Calculated properties

Compound  Space group  Method  Result
C8H8FNO2  No. 14  r2SCAN+rVV10  electron effective mass 3.90 m_e
Ba2Ti4O9F2  No. 12  r2SCAN  C44 98.1 GPa; C55 56.9 GPa; C66 76.3 GPa; C15 15.8 GPa; C25 9.3 GPa; C35 -6.0 GPa